Simulation summary

Calculations on ZnIn2SnAs4 (I-42m) with HSE06 yield a volume of 27.0 Å³/atom.
Calculations on tetragonal K₄IClBr₂ (I4̄) ((001) in-plane biaxial strain of +1.5%) with HSE06 yield a calculated smallest direct gap of 4.982 eV.
With revTPSS, we obtain for orthorhombic bismuth metasilicate (Cmc2₁) ((100) in-plane biaxial strain of -1.5%, no out-of-plane cell relaxation) a calculated smallest direct gap of 3.000 eV.
Calculations on tetragonal NaYW₂O₈ (I4̄) with r2SCAN0 yield a calculated band gap of 6.64 eV.
With r2SCAN, we obtain for tetragonal Cd₂SeTe (P4̄m2) a volume of 32.0 Å³/atom.
Calculations on orthorhombic WAu₅ (Cmmm) with MACE-MPA-0 (machine-learned potential) (remark: without LO-TO splitting) yield a top optical phonon of 136 cm-1.
With HSE06, we obtain for orthorhombic Pb₂CdS₃ (Immm) ((001) in-plane biaxial strain of +4.5%) a calculated band gap of 1.09 eV.
With HSE06, we obtain for monoclinic KInS (P2₁/m) a calculated band gap of 1.51 eV.
With LDA, we obtain for CaF2-type nickel disilicide ((110) in-plane biaxial strain of +2.25%, no out-of-plane cell relaxation) a lowest optical phonon at the zone centre (negative if imaginary) of 281.9 cm⁻¹.
With PBEsol, we obtain for rhombohedral Ba₂OsBiO₆ (R3̄) (6 GPa) (remark: not the ground state) a net moment of 0.30 μB/atom.
With HSE06, we obtain for rhombohedral In₄BP₅ (R3m) (same cell size and shape as Ga₄BP₅) (remark: doubtful) a calculated band gap of 0.40 eV.
Calculations on tetragonal Rb₂TeO₄ (rubidium tellurate) (I4/mmm) with PBEsol yield a mean electron mass of 0.67 m_e.
With rVV10, we obtain for trigonal TiSn₂S₄Se₂ (P3̄m1) (remark: doubtful: the gap is so narrow that the bands may be inverted) a mean electron mass of 0.78 m_e.
With r2SCAN, we obtain for ZnMoPt6 (P4/mmm) (on the lattice of MgMoPt6) a mean distance to the nearest neighbour of 2.762 Å and a mean distance from the Zn site to its 12 nearest neighbours of 2.798 Å.
With r2SCAN, we obtain for tetragonal LiYS₂ (I4₁/amd) ((001) in-plane biaxial strain of -0.8%) a static permittivity of 23.2.
With SCAN, we obtain for tetragonal Al₄AsSb₃ (P4̄m2) a hole mass (harmonic mean over directions) of 0.202 m_e.